Simulation summary

The (1-10) surface plane of Cu2ZnSnSe3S in P1 (top layer ZnSe, then CuSe, from the bulk band edges) was studied in r²SCAN, where its conduction band minimum below the vacuum level equals 5.31 eV.
Within r²SCAN with HSE06 band edges, a vacant Al site (VAl) in Al8SbAs7 in F-43m (site multiplicity 16, Wyckoff letter e, coordinates 0.13 0.13 0.13) (remark: further charges may be stable) is found to have a number of unpaired electrons (q = +3) of 0.00, a number of unpaired electrons (q = +1) of 0.00 and a number of unpaired electrons (q = -2) of 1.
A random solid solution of Ga0.25In0.75N in P63mc was studied in r²SCAN, where its formation energy from the elements equals -0.21 eV atom⁻¹.
A self-trapped hole polaron in strontium cyanate in R3c was studied in r²SCAN, where its E_ST equals 0.55 eV, its height of the level above the top of the valence band equals 1.32 eV, its lattice distortion energy equals 0.77 eV and its hopping barrier equals 0.05 eV.
Within r²SCAN+rVV10, the (10-10) surface plane of Y3As2Te in P-3m1 (top layer Y (out of YAs), then As (out of YAs) and YTe) is found to have a surface formation energy of 1.42 J m⁻².
Within r²SCAN, the (013) surface plane of La5N4F in Immm (top layer La, then N, La and N) is found to have a vacuum work function of 2.87 eV.
Within PBE0, the F–Sc complex (F_i–Sc_Zr) in monoclinic zirconia in P21/c (remark: Sc_Zr–F_i(0) can rearrange into a lower defect; the host may rearrange around Sc_Zr–F_i(0); Sc_Zr–F_i can rearrange into a lower defect) is found to have a metastable (0/-1) thermodynamic transition level above the valence band edge of 1.86 eV.
Within r²SCAN, a random solid solution of Ta5Ge1.5Ga1.5 in I4/mcm is found to have a formation energy from the elements of -0.37 eV atom⁻¹.